Calculated properties

When Ca5Co3Si4O16 (space group P-1) is calculated with r²SCAN+U, the bulk modulus K is 112 GPa.
We ran r²SCAN on a (1 0 1)-oriented IrZnIn surface (space group Pnma) and found that its surface energy γ is 1.15 J m⁻².